At the PET-OMat-S (machine-learned potential) level, AgPdSn (#139) shows a second-order elastic constant C44 of 27.22 GPa, a νH of 0.362, a vL (polycrystal) of 3.666 km/s, a transverse elastic wave velocity in the polycrystal of 1.706 km/s and a Debye temperature ΘD from the average sound velocity of 213.4 K.
At the PET-MAD-S 1.6 (machine-learned potential) level, VSiC2 (#160) shows a second-order elastic constant C44 of 80.08 GPa, a νH of 0.299, a vL (polycrystal) of 9.524 km/s, a transverse elastic wave velocity in the polycrystal of 5.100 km/s and a Debye temperature ΘD from the average sound velocity of 765.2 K.
At the SevenNet-l3i5 (machine-learned potential) level, Ba3TaTi2O9 (#123) shows a second-order elastic constant C44 of 89.85 GPa.
At the MACE-MPA-0+D3(BJ) (machine-learned potential) level, Hf2SiGeO8 (#82) shows a second-order elastic constant C44 of 82.90 GPa, a νH of 0.310, a vL (polycrystal) of 6.781 km/s, a transverse elastic wave velocity in the polycrystal of 3.560 km/s and a Debye temperature ΘD from the average sound velocity of 548.5 K.